Computed values

Compound & Space group & Case & Functional & Workfunction [eV] \\
\hline
rock-salt yttrium antimonide (001) surface & Fm-3m, no. 225 & 9.3 Å thick film & PBE & 3.9 \\